Computed values

With HSE06 on r2SCAN geometries, we obtain for an O atom (bonded to 2 In and 2 Zn; 3.67 Å from the defect) at interstitial H (charge -1; as H on metal; nearest metals Zn at 1.6 Å, Zn at 1.7 Å, In at 3.3 Å, Zn at 3.5 Å and In at 3.6 Å) in amorphous In-Zn oxide (In:Zn = 1:1) (remark: such values missed their lab check; a learned potential made the glass; usually not the lowest form at this charge) an oxygen-17 quadrupolar coupling C_Q of -1.46 MHz. Calculations on Y-site Ca paired with O-site N in C-type yttria (charge -1, spin 1/2, on the Y site with 6 O at a mean 2.28 Å, about C1 symmetry, nucleus: O with 3 Y at 2.21 to 2.29 Å and 1 Ca at 2.38 Å, 3.1 Å from the atom with the most spin) with r2SCAN on HSE06 geometries (remark: in a test radical the isotropic part was over 25% off the all-electron value) yield an isotropic hyperfine interaction with the oxygen-17 nucleus of -2.96 MHz and a uniaxial hyperfine constant b of the oxygen-17 nucleus (A∥ = a + 2b) of -2.37 MHz. Calculations on R3m InGaZnO₄ with 11.1% of the Zn atoms replaced by V (1.4×10²¹ cm⁻³) (Ga and Zn in separate layers, periodic neutral dopants, undoped r2SCAN lattice, site symmetry m) with r²SCAN (remark: not checked against measurements; the cell's shape limits the site symmetry) yield an average distance from V to its nearest neighbors of 1.992 Å, a smallest interatomic separation between V and its nearest neighbors (NN) of 1.922 Å, a largest distance from V to a nearest neighbor of 2.200 Å, a distance of V from the ideal lattice position of 0.14 Å and an average bond length of the replaced host atom before doping of 1.987 Å. Calculations on Ru(CO)₄ on Ru/Si-terminated CsCl-type RuSi(110) precovered with 14.4 Si atoms per square nanometre (surface cell area 0.97 nm²) with rev-vdW-DF2 (remark: this method missed its lab check on clean surfaces; an adsorbed state may be short-lived) yield a ΔE_ads (negative for stable adsorption) of -2.13 eV. Calculations on an O vacancy with added 2 H near the interface of orthorhombic Hf0.5Zr0.5O2(100) on amorphous SiO2 (1.9 Å into the amorphous SiO2 from interface 1) with HSE06 (remark: one site in one model; the passivant doesn't stay bonded at the defect; the defect moves or rebonds away from this site; this method missed its lab check) yield an ε(+4/+2) − E_VBM (orthorhombic Hf₀.₅Zr₀.₅O₂) of 1.91 eV. Calculations on an O atom (bonded to 3 In and 1 Ga; 2.89 Å from the defect) at interstitial H (charge -1; as a hydroxyl; nearest metals Ga at 2.6 Å, In at 2.7 Å, In at 2.9 Å, In at 2.9 Å and Ga at 2.9 Å) in amorphous InGaO_x (In/Ga = 1/1) with HSE06 on r2SCAN geometries (remark: such values missed their lab check; a learned potential made the glass; metals trap two of the electrons, and in HSE06 such forms are almost never as stable as charge +1) yield an oxygen-17 quadrupolar coupling C_Q of 3.37 MHz. Calculations on N-site Pt in tantalum nitride (TaN) [P-6m2] with RPBE on r2SCAN geometries (remark: not checked against measurements) yield a dissolution energy of Pt with bulk Pt and N₂ as reference states of 9.06 eV. Calculations on an In atom (bonded to 5 O; to 6 O without the defect; 2.33 Å from the defect) at an O vacancy (charge 0; the missing O was bonded to 3 In; nearest metals In at 1.9 Å, In at 2.0 Å, In at 2.3 Å, In at 2.5 Å and In at 3.4 Å) in amorphous form of In₂O₃ with r²SCAN (remark: not checked against measurements; a learned potential made the glass; it may ionize in a larger cell; includes a lasting rearrangement of the glass; with the core hole its sign may differ) yield a ΔE_B(In 1s, initial state) with respect to the pristine-film In average of 0.04 eV and an initial-state ΔBE(In 1s) vs. the same atom without the defect of 0.35 eV. With HISS, we obtain for an O vacancy near the interface of monoclinic ZrO₂ with its (001) face on amorphous SiO₂ (3.5 Å into the monoclinic ZrO2 from interface 2, at a site bonded to 3 Zr, Fermi level at the VBM of monoclinic ZrO2, against O2 molecules) (remark: one site in one model; a nearby site is lower; a lower state of another sort isn't counted; not checked against measurements) a formation energy of the defect with charge q = +1 of 1.91 eV. Calculations on O-site F paired with O-site N in o-hafnia [Pca2₁] (charge +1, spin 1/2, on the O site with 3 Hf at a mean 2.10 Å and the O site with 3 Hf at a mean 2.10 Å, about C1 symmetry, nucleus: N with 3 Hf at 2.10 to 2.20 Å, part of the defect and with the most spin) with DD-PBE0 on HSE06 geometries (remark: the electron may be partly the host's own) yield a ¹⁴N isotropic hyperfine coupling constant of 18.7 MHz, a ¹⁴N dipolar HFCC A_dip (A∥ = A_iso + 2A_dip) of 37.1 MHz, a ¹⁴N nuclear quadrupole coupling constant of 5.90 MHz and a site spin magnetisation (Voronoi-cell integration) of 0.836 electrons. With rev-vdW-DF2, we obtain for the Mo((CH₃)₃CN)2(N(CH₃)₂)2* → Mo(CH₃C(CH₂)(CH₃)N)((CH₃)₃CN)(N(CH₃)₂)2* + H* step on Mo(110) with a preadsorbed CO layer of 4.6 nm⁻² (surface cell area 1.75 nm²) (remark: this method missed its lab check on clean surfaces' barriers) an E_a from the adsorbed reactant of 0.70 eV and a difference in gas-referenced transition-state energy between the covered and clean surfaces (covered − clean) of -0.08 eV. With r2SCAN+rVV10, we obtain for the band of the skeletal bend at C bonded to three C and Ru (2 modes per cell) at the reacting site before the step O-Ru(EtCp)* + N2H4 → O-Ru(NHNH2)* + EtCpH (earlier: Ru(EtCp)(dmpd) binds at O-H and loses dmpd as Hdmpd; dmpd = 2,4-dimethylpentadienyl) on α-cristobalite SiO₂(101) with a single-silanol density of 4.9 nm⁻² (cell area 1.6 nm²) a fraction of the band's vibrational character from the assigned motion of 28 %. With HSE06 on r2SCAN geometries, we obtain for an O atom (bonded to 4 In; 2.75 Å from the defect) at an O vacancy holding two H (charge 0; as two H on metals; the missing O was bonded to 3 In and 1 Zn; nearest metals In at 2.2 Å, Zn at 2.2 Å, In at 2.3 Å, In at 2.5 Å and Ga at 3.2 Å) in amorphous In-Ga-Zn oxide (In:Ga:Zn = 4:1:1) (remark: such values missed their lab check; a learned potential made the glass) an oxygen-17 quadrupolar coupling C_Q of 3.08 MHz. Calculations on Al-site Zn in w-aluminum nitride (charge +1, spin 1, about Cs symmetry, nucleus: Al with 4 N at 1.88 to 1.89 Å, 3.74 Å from the atom with the most spin, mean of 2 alike) with HSE06 yield an aluminum-27 nuclear quadrupole coupling eQV_zz/h of -2.00 MHz, an asymmetry of the EFG tensor of 0.58, a site spin magnetisation (Voronoi-cell integration) of 0.003 electrons, a PAW-sphere p spin population of the atom of 0.002 electrons and a d-projected spin magnetization within the atom's PAW sphere of 0.003 electrons. Calculations on (Be, Si) co-doped layered hexagonal GaN with 16.7% Be and 16.7% Si on the cation sites, layers held flat (relaxed lattice parameters and positions (zero stress), one Ga₃₂Be₈Si₈N₄₈ SQS, no configurational averaging) with LDA (remark: not checked against measurements) yield an E − E_wz of 475.9 meV per formula unit. With rev-vdW-DF2//r2SCAN+rVV10, we obtain for the ligand transfer F* + HCOOH → HCOO* + HF, which hands HCOO to a top Al atom (originally bonded to 6 F) on 6-coordinate surface site on α-AlF₃(01-12) (1.92 nm² surface cell) (remark: not checked against measurements) an adsorption energy E_ads prior to reaction, with negative values for exothermic adsorption of -1.89 eV and a ΔE (separated reactants → separated products) of -0.97 eV. With r²SCAN, we obtain for Al-site Co in Al₃Ni₂ [P-3m1] (lowest-energy inequivalent site) a Bader charge on Co of 0.15 e, an atomic magnetic moment of cobalt of 1.99 μB, an Ω_rel of -1.2 Å³, a d_min(Co-Ni) of 2.41 Å and a d_min(Co-Al) of 2.85 Å. Calculations on a Ga atom (bonded to 4 O at 1.77 to 1.88 Å) in amorphous GaZnO_x (Ga/Zn = 5/1) (pristine, quenched model 3) with r2SCAN with semicore states (remark: such values missed their lab check; a learned potential made the glass) yield a C_Q (e²qQ/h) of ⁷¹Ga of -27.4 MHz. Calculations on an NbOI2-type monolayer of TiOCl2 (relaxed from a polar start) with r2SCAN+rVV10 (remark: not checked against measurements; another form is lower than the polar one) yield a distance from 6-fold coordinated titanium to the nearest oxygen atom of 1.68 Å, a longest Ti–O bond length (6-fold coordinated Ti) of 2.06 Å and a Ti–Cl bond distance, Ti coordination number 6 of 2.42 Å. With transition-state theory on HSE06-D3(BJ)//r2SCAN+rVV10, we obtain for the etch step NF3(g) → 2 F (each on 1 Sn) + NF (on 1 O) (NF3 breaking its N-F bond) on bare (110) surface of rutile SnO₂ (1.29 nm² surface cell) (remark: not checked against measurements; sensitive to the slab's thickness) a log10 of the forward rate per vacant site (s⁻¹) from the gas at a reactant partial pressure of 1 Torr and 25 °C of 0.2, a log10 of the forward rate per vacant site (s⁻¹) from the gas at a reactant partial pressure of 1 Torr and 250 °C of 0.9, a log10 of the forward rate per vacant site (s⁻¹) from the gas at a reactant partial pressure of 1 Torr and 600 °C of 1.4, a log10(k/s⁻¹) for barrier crossing from the adsorbed state at 25 °C of 7.1, a log10(k/s⁻¹) for barrier crossing from the adsorbed state at 250 °C of 9.3 and a log10(k/s⁻¹) for barrier crossing from the adsorbed state at 600 °C of 10.4. Calculations on a Si vacancy close to the SiO₂/strained Si₀.₇₅Ge₀.₂₅(110) interface (in-plane lattice constant of Si) (within Si₀.₇₅Ge₀.₂₅, 2.9 Å from interface no. 1) with HSE06 (remark: one site in one model; a metastable level; the carrier is trapped on other atoms nearby; this method missed its lab check) yield an ε(-1/-2) − E_VBM, Si₀.₇₅Ge₀.₂₅ of 0.70 eV. Calculations on Ge_P at the P core of the 30° Shockley partial dislocation in boron phosphide (BP) [F-43m] (Burgers vector 1/6⟨112⟩, line along ⟨110⟩, glide plane (111), core structure: glide set, with its core atoms paired along the line, one defect per 12.8 Å of line) with r²SCAN yield a d_NN(Ge) at the dislocation core, q = -1 of 1.99 Å, a Löwdin charge on Ge at the dislocation core in charge state -1 of 0.44 e, a distance of the lowest-energy site from the dislocation core centre, charge state -1 of 0.9 Å and an excess Voronoi volume, in the undecorated dislocation core, of the lowest-energy site for defect charge -1 of 9.4 %. Calculations on tetragonal (P42/nmc) HfO2 with La on 6.25% of the cation sites and V on 6.25% of the cation sites (stress-free, one quasi-random Hf28La2V2O64 cell) with PBEsol (remark: not checked against measurements; the tetragonal cell is distorted, and is tetragonal only on average) yield a smallest pseudocubic lattice constant of 5.080 Å, an intermediate axis length of the pseudocubic unit cell of 5.110 Å and a pseudocubic long-axis length of 5.187 Å. With HISS, we obtain for N-site P paired with a native Ga interstitial in hexagonal gallium nitride (N↑ − N↓ equivalent to 0 μB at q = +3 and 1 μB at q = +2, higher-lying local minimum at q = +3) (remark: one charge is never the lowest (negative U); such values missed their lab check) an emission linewidth at 0 K for electron capture by the +3 charge state of 0.33 eV and an emission linewidth at 0 K for hole capture by the +2 charge state of 0.37 eV. With RPBE on r2SCAN geometries, we obtain for La impurity in molybdenum monocarbide (MoC) [P-6m2] (Δμ_i ≤ 0 and vacancy E_f ≥ 0 as the only bounds on the rich limits, no limits from other compounds) (remark: the same calculation in r2SCAN missed its lab check; this route is in doubt) a Mo-rich equilibrium activation enthalpy of diffusion via V_Mo, with its most stable site as the zero of energy of 7.10 eV and an activation energy for Mo-vacancy-mediated diffusion at equilibrium under C-rich conditions, referenced to the most stable site of 6.73 eV. Calculations on the (20-25)[1-210] STGB in hcp Hf with PBEsol + Landauer transport (remark: the same calculation in r2SCAN missed its lab check; a lower structure may exist) yield a resistance–area product (RA) of 1.77 fΩ m², an electron reflection coefficient R (mean) of 50.5 % and an area-normalised Landauer conductance, G/A of 0.2856 ×10¹⁵ S/m². With HSE06 at r2SCAN's lattice, we obtain for Ga on As's site next to interstitial Li in zinc-blende GaAs [F-43m] (charge 0, Cs but nearly C3v symmetry, local vibrational mode: the 2nd highest of 4) a harmonic vibrational frequency (64-site supercell, single k-point) of 338 cm^-1. Calculations on the reaction SiF₃-OGa(OH)₂(H₂O) + HF + H₃O⁺ (aqueous Si–O cleavage, Ga silicate cluster model) (3 additional explicit water molecules, 1 M preassociated etchant, associative pathway) with PBE0-D3(BJ)/SMD//B3LYP-D4 (remark: this method missed its lab check; the metal has fewer neighbors than in many solids, so may react far more easily than its film; the metal may hold too few waters; forms with a further bridge, which can be much lower, were left out) yield a Gibbs free energy barrier at 25 °C (largest rise from the reactants or any preceding minimum) of 40.4 kJ/mol and a log10 of the reaction rate per bond in 1/s from the Eyring equation at 25 °C with the preassociated etchant complex at 1 M of 5.7. With RPBE//r2SCAN+rVV10, we obtain for the reaction H* + H* → H2(g) (recombinative desorption) at facing atoms of two dimer rows (Ge-H and Ge-H) on otherwise clean germanium (001)-(2×1) surface (2.56 nm² surface cell) (remark: r2SCAN+rVV10 missed its lab check on barriers) an activation energy of 1.56 eV and a backward barrier from the adsorbed products of 1.22 eV. Calculations on the ligand transfer F* + AlCl2(CH3) → Cl* + AlFCl(CH3), which hands Cl to a top Sn atom (originally bonded to 6 F) on SnF₄ (001) (1.65 nm² surface cell) with transition-state theory on ωB97M-V//r2SCAN+rVV10 (remark: r2SCAN+rVV10 missed its lab check on barriers; a higher saddle may lie on the way; the products lie above the transition state) yield a log10(k/s⁻¹) from the adsorbed state at 150 °C of 9.4, a log10(k/s⁻¹) from the adsorbed state at 250 °C of 10.0 and a log10(k/s⁻¹) from the adsorbed state at 350 °C of 10.4. Calculations on a surface O atom (bonded to 3 La, and to Hf of the adsorbate; 0.3 Å below the adsorbate-free surface's top heavy atom) beside the adsorbed product of the step O-Hf(NEtMe)3* + H2O → O-Hf(NEtMe)2(OH)* + HNEtMe (earlier: Hf(NEtMe)4 binds at O-H and loses NEtMe as HNEtMe) on hydroxylated hexagonal La₂O₃(0001) with a surface OH concentration of 10.0 × 10¹⁴ cm⁻² (θ = 0.83 nm⁻²) with r2SCAN ΔSCF on r2SCAN+rVV10 geometries (remark: its lab check passed, but had no case like this; one of several forms of this termination; the surface is metastable, as it has a lower form; the product may have lower forms; a little less sure, as it converged slowly) yield an O 1s binding energy (referenced to the vacuum level of the adsorbate-free surface, calibrated to one measured line) of 532.43 eV. With ωB97M-V/SMD//B3LYP-D4, we obtain for water-induced Ge–Si bond scission in aqueous GeF₃-SiH₃ (a molecular model of SiGe) (+3 explicit H2O, pure H2O, associative) (remark: this method missed its lab check; ωB97M-V's barriers for Ge and SiGe are far above those from measured etch rates) a contribution of implicit solvation to the free energy of activation at 25 °C of -29.8 kJ/mol and a thermal enthalpy contribution to ΔG‡ at 25 °C of -0.8 kJ/mol.